Formula, Symmetry, Functional, Result
TiGa6, P63/mmc, r²SCAN, bulk resistivity times mean free path along the axis where the product is largest 23.6 ×10⁻¹⁶ Ω m²
tetragonal Ce2S5, P42/nmc, r²SCAN, largest on-site spin moment (sphere-integrated) 0.46 μB; energy of the lowest competing magnetic order relative to the lowest altermagnetic order -6.9 meV per magnetic atom